{"compound": "SnSe", "space_group": "P21/m", "system": "sheet, 1 layer", "method": "r2SCAN meta-GGA", "remark": "doubtful: the cells may differ in a second way, such as a distortion that only some of them made, so their differences needn't come from the stated change", "hole effective mass m_h* harmonically averaged over directions [m0]": 0.108}
{"compound": "Ag6AsPSe8", "space_group": "Pm, No. 6", "method": "TASK", "hole effective mass m_h* harmonically averaged over directions [m0]": 1.280}
{"compound": "BaNb2O6", "space_group": "Pbam", "method": "DFT (PBEsol)", "remark": "doubtful", "hole effective mass m_h* harmonically averaged over directions [m0]": 1.800}
{"compound": "MgTe", "space_group": "F-43m, No. 216", "method": "DFT (PBEsol)", "hole effective mass m_h* harmonically averaged over directions [m0]": 0.404, "largest normal-mode wavenumber at the simulation cell's Brillouin-zone center [1/cm]": 282.2}
{"compound": "In2AlGaSe4", "space_group": "P1", "method": "WC", "hole effective mass m_h* harmonically averaged over directions [m0]": 0.307}
{"compound": "Mg6Te5Se", "space_group": "C2/m", "method": "DFT (PBEsol)", "remark": "doubtful", "hole effective mass m_h* harmonically averaged over directions [m0]": 0.554}
{"compound": "Ba2Mg4SbAsBi2", "space_group": "Cm", "method": "r2SCAN meta-GGA", "hole effective mass m_h* harmonically averaged over directions [m0]": 0.222, "energy of mixing ΔE_mix (reference states: BaMg2SbBi and BaMg2AsBi, both in space group P3m1) [meV/atom]": 3.432}
{"compound": "In3Al3Se2Te4", "space_group": "Cm, No. 8", "method": "r2SCAN+D3(BJ)", "hole effective mass m_h* harmonically averaged over directions [m0]": 0.718}
{"compound": "W2Mo3S2Se8", "space_group": "Cm, No. 8", "system": "isolated sheet, 1-layer", "method": "rVV10", "hole effective mass m_h* harmonically averaged over directions [m0]": 0.574}
{"compound": "Mg2AgAlSe4", "space_group": "I-42m", "method": "r2SCAN meta-GGA", "hole effective mass m_h* harmonically averaged over directions [m0]": 1.619}
{"compound": "CsRb3Na2As2", "space_group": "P3m1", "method": "DFT (PBEsol)", "remark": "doubtful: the gap is so narrow that the bands may be inverted", "hole effective mass m_h* harmonically averaged over directions [m0]": 0.889}
{"compound": "SnGeSe3", "space_group": "P21/c", "method": "rVV10", "hole effective mass m_h* harmonically averaged over directions [m0]": 0.910}
{"compound": "SrGeF6", "space_group": "Fm-3m, No. 225", "method": "HISS", "remark": "doubtful", "hole effective mass m_h* harmonically averaged over directions [m0]": 6.403}
{"compound": "CsLiSnCl6", "space_group": "P312, No. 149", "method": "r2SCAN meta-GGA", "remark": "doubtful", "hole effective mass m_h* harmonically averaged over directions [m0]": 5.026}
{"compound": "Ga2TeSe", "space_group": "P6_3mc, No. 186", "system": "isolated sheet, number of layers: 3", "method": "r2SCAN+D3(BJ)", "hole effective mass m_h* harmonically averaged over directions [m0]": 2.252}
{"compound": "Mg2GaPN4", "space_group": "Pmn2_1, No. 31", "method": "DFT (PBEsol)", "remark": "doubtful", "hole effective mass m_h* harmonically averaged over directions [m0]": 1.492}
{"compound": "Rb2CaSn2Se4", "space_group": "C2/m", "method": "BEEF-vdW", "remark": "doubtful", "hole effective mass m_h* harmonically averaged over directions [m0]": 0.616}
{"compound": "Ga6Te3SeS2", "space_group": "Cm", "method": "DFT-LDA", "hole effective mass m_h* harmonically averaged over directions [m0]": 0.378}
{"compound": "SrSc2S3O", "space_group": "Cmc21", "method": "r2SCAN meta-GGA", "hole effective mass m_h* harmonically averaged over directions [m0]": 0.778, "energy of mixing ΔE_mix (reference states: SrSc2O4 and SrSc2S4, both in space group Cmcm) [meV/atom]": 81.51}
{"compound": "ZnCdSi2As4", "space_group": "I-4, No. 82", "method": "DFT-LDA", "hole effective mass m_h* harmonically averaged over directions [m0]": 0.164, "energy of mixing ΔE_mix (reference states: ZnSiAs2 and CdSiAs2, both in space group I-42d) [meV/atom]": 8.579}
{"compound": "MgMn2O8", "space_group": "P-3m1, No. 164", "method": "rVV10", "remark": "doubtful", "hole effective mass m_h* harmonically averaged over directions [m0]": 2.520}
{"compound": "RhAl3S6", "space_group": "R-3, No. 148", "method": "DFT (PBEsol)", "hole effective mass m_h* harmonically averaged over directions [m0]": 2.476, "Hill shear modulus [GPa]": 50.74, "E_Hill [GPa]": 126.4, "elastic stiffness c11 [GPa]": 166.9, "elastic stiffness c12 [GPa]": 47.54}
{"compound": "Te4O6Cl3F", "space_group": "P1, No. 1", "method": "r2SCAN+D3(BJ)", "remark": "doubtful", "hole effective mass m_h* harmonically averaged over directions [m0]": 3.205}
{"compound": "RbLi2AsCl6", "space_group": "R-3, No. 148", "method": "LAK", "hole effective mass m_h* harmonically averaged over directions [m0]": 4.489}